We ran r²SCAN on a (010)-oriented surface of WPt5 [Cmmm, orthorhombic] (5.9 Å slab) and found that its E_vac − EF is 5.2 eV.
When Ba2Ru7O18 [P-1, triclinic] is calculated with MACE-MPA-0 (machine-learned potential), the formation enthalpy is -1.4 eV/atom.
We ran r²SCAN on In incorporated on the Cd sublattice (In_Cd) (site 5 of 6) in MgCd6Se3Te4 [R3m, rhombohedral] (site fraction 1/18) and found that its unit cell dimension a is 4.519 Å, its c-axis length is 76.97 Å, its average distance from the impurity site to the 4 nearest atoms is 2.806 Å and its relative change in mean atomic volume is 0.802 %.
When a neutral Pt vacancy (site 3 of 3) in Pt5Ag3 [Cmmm] (32-atom cell, Pt-rich) is calculated with PET-OMat-S (machine-learned potential), the E_f is 1.0 eV.
We ran r²SCAN on a (11-20)-oriented surface of AgGaTe2 [R3m, rhombohedral] (11.1 Å slab) and found that its ionization potential (IP) is 5.0 eV.
We ran optB88-vdW on the (110) surface of Cr5Ir [P4/mmm] (4.0 Å film) and found that its magnetization M is 0.0 Bohr magnetons per atom.
When an isolated sheet of HgGaTeI [P3m1, trigonal] (layer count 1) is calculated with r²SCAN+D3(BJ) (remark: doubtful), the hole effective mass (harmonic mean over directions) is 0.550 m_0.
We ran GW (G0W0@r²SCAN) on S incorporated on the O sublattice (S_O) (next to 1 Pt and 2 Sn) in SnPtO4 [I41md, tetragonal] (site fraction 1/16) and found that its calculated widest band gap in the vicinity of the Fermi level is 2.009 eV and its calculated energy gap between occupied and unoccupied states is 2.009 eV.
When As incorporated on the Fe sublattice (As_Fe) in tetragonal Fe2B [I4/mcm, tetragonal] (site fraction 1/16) is calculated with r²SCAN, the substitution energy E_sub is 2.7 eV.
We ran GGA-PBEsol on a (110)-cut slab of Sr2MgAu (≈8-Å-thick layer with the outermost Au substituted by Pt, indices in the ordered crystal's lattice basis) and found that its E_vac − EF is 2.7 eV.
We ran LDA on the (100) surface of Rb3Mn2Br7 [I4/mmm] (7.9 Å film) (remark: not the ground state) and found that its electron affinity χ is 3.8 eV.
We ran AM05 on a (101)-oriented surface of Co2Pt3Cu [P4/mmm, tetragonal] (5.2 Å slab) (remark: doubtful: it includes the strain energy of another functional's geometry) and found that its surface energy γ is 2.4 J m-2.
When a neutral O vacancy (V_O) (site 2 of 4) in MgHfTi2O7 [C2, monoclinic] (33-atom supercell, referenced to the pure elements) is calculated with r²SCAN+rVV10 (remark: doubtful: it includes the strain energy of another functional's geometry), the E_f is 6.5 eV.
We ran HSE on a neutral native P interstitial (P_i) in Ga6NP3As2 [Pm, monoclinic] (24-atom supercell) and found that its calculated energy gap between occupied and unoccupied states is 0.000 eV.
When a neutral Zr antisite on the Ni site (Zr_Ni) (site 3 of 4) in Zr2TiNi9 [P4/mmm, tetragonal] (48-atom supercell, referenced to the pure elements) is calculated with GGA-PBEsol, the E_f is 2.2 eV.
We ran SCAN on NaPbIrH6 [F-43m, cubic] and found that its calculated electronic band gap is 2.3 eV.
When a (101)-oriented surface of LaCu2P2 [I4/mmm, tetragonal] (11.0 Å slab) is calculated with HSE, the calculated electronic band gap is 0.0 eV.
We ran rev-vdW-DF2 on a neutral Zn vacancy (site 5 of 5) in Cd2Zn5Te7 [R3m] (42-atom cell, from the pure elements) (remark: doubtful: it includes the strain energy of another functional's geometry) and found that its E_f is 2.2 eV.
When SrCaScAgTe4 [P2/m, monoclinic] is calculated with r²SCAN, the formation enthalpy is -1.4 eV/atom.
We ran HSE on the (11-20) surface of MgHf2C [R3m] (9.8 Å film) and found that its DOS within ~0.2 eV of EF is 0.516 states/eV per atom.
We ran HSE on the (110) surface of Y5Bi4Se [I4/m] (20.6 Å film) (remark: doubtful: it includes the strain energy of another functional's geometry) and found that its surface energy γ is 0.8 J m-2.
We ran r²SCAN+SOC on β-LiSn [I41/amd, tetragonal] (remark: doubtful: it includes the strain energy of another functional's geometry) and found that its formation enthalpy is -0.3 eV/atom. In experiments on LiSn (ζ), the formation enthalpy is -70.2 kJ/mol.
We ran r²SCAN on a (100)-oriented surface of Tl2MnSiSe4 [I-42m, tetragonal] (11.9 Å slab) (remark: not the ground state) and found that its highest spin moment of any atom is 4.464 μB.
When a (001)-oriented surface of K2TiBr4I2 [C2/m, monoclinic] (12.5 Å slab) is calculated with HSE12, the electron affinity χ is 4.1 eV.
When Ga3As2Sb [R3, rhombohedral] is calculated with PBE0, the calculated widest band gap in the vicinity of the Fermi level is 1.135 eV and the calculated energy gap between occupied and unoccupied states is 1.135 eV.
We ran GGA-PBEsol on a (001)-oriented surface of ordered Ga0.5Al0.5P [P21/m, monoclinic] (6.4 Å slab) and found that its electron affinity χ is 3.3 eV.
We ran r²SCAN on Nb2CuC [P63/mmc, hexagonal] and found that its DOS within ~0.2 eV of EF is 0.644 states/eV per atom.
When a (001)-cut slab of YRuSn2 (≈11-Å-thick layer with the outermost Sn substituted by Pb, indices in the ordered crystal's lattice basis) is calculated with TM, the DOS within ~0.2 eV of EF is 0.599 states/eV per atom.
We ran r²SCAN on a neutral Fe-on-Al antisite (site 3 of 3) in FeIr4Al3 [P4/mmm] (32-atom cell, from the pure elements) and found that its E_f is 1.7 eV.
When a (010)-oriented surface of YCuO3 [Pbcm, orthorhombic] (6.1 Å slab) is calculated with GW (G0W0@r²SCAN), the calculated smallest direct gap is 3.151 eV.
We ran GGA-PBEsol on K2B4BiPO12 [P-1, triclinic] and found that its average volume per atom is 12 Å³ per atom.
When a neutral Nb vacancy (V_Nb) (site 3 of 3) in Nb10Si6C [P-31m, trigonal] (34-atom supercell, referenced to the pure elements) is calculated with HSE (remark: doubtful: it includes the strain energy of another functional's geometry), the E_f is 4.0 eV.